DFT results

Q: What does HSE06 give for the Sc<sub>Al</sub>–O<sub>N</sub> center in AlN (most stable geometry for each charge state) (remark: not checked against measurements)?
A: The relaxation volume in charge state -1 with the Fermi level at the valence band maximum is 12.4 Å³, the relaxation volume at charge -1, Fermi level at the bottom of the conduction band is 5.4 Å³, the dE_f/dε_∥ ((001) biaxial strain, tension positive, charge state -1, E<sub>F</sub> = E<sub>VBM</sub>) is -297 meV/%, the strain derivative of the defect formation energy for uniaxial stress along [100] (tensile strain positive), charge state -1, E<sub>F</sub> at the VBM, minimum over defect orientations is -113 meV/% and the max ∂E<sub>form</sub>/∂ε for [100] uniaxial stress, tension positive, maximum taken over orientations, charge state q = -1, ε<sub>F</sub> = VBM is -101 meV/%.